formula	space group	system	functional	remark	result
4H-carborundum	P6$_{3}$mc	substitutional Be on the C site, C_k site, net magnetic moment 1 μB when the charge is +3 and 0 μB when it is +2	r2SCAN meta-GGA	it has rearranged away from the named sites	mass-weighted displacement ΔQ between charge states +3 and +2 1.88 amu^½ Å; peak atomic displacement for the +3/+2 charge-state pair 0.24 Å
SiH$_{2}$Br$_{2}$ on Si-terminated tetragonal WSi$_{2}$(112)	-	-	RPBE//rev-vdW-DF2	the same calculation in rev-vdW-DF2 missed its lab check	binding energy to the surface (negative if bound) 0.19 eV; reaction energy to form it from the gases HBr, SiH$_{4}$ and H$_{2}$ -1.19 eV
gas-phase dissociation i-C3F7CN⁺ (much stretched) → CF3CF(CF2)CN + F⁺	-	parent molecule: heptafluoroisobutyronitrile	ωB97M-V//ωB97X-D3(BJ)	not checked against measurements; DFT may falsely share the charge between the ion's pieces	D(0 K) 10.40 eV
monoclinic InGaZnO$_{4}$ (indium gallium zinc oxide)	P2/m	substitutional Al on the Ga site, Ga and Zn ordered in rows, charge 0, atom: Zn with 5 O at 1.97 to 2.38 Å, 3.2 Å from the defect	PBEsol ΔSCF on r²SCAN geometries	such values missed their lab check, which had only other elements	ΔE$_{B}$(Zn 2p) relative to the perfect crystal 0.04 eV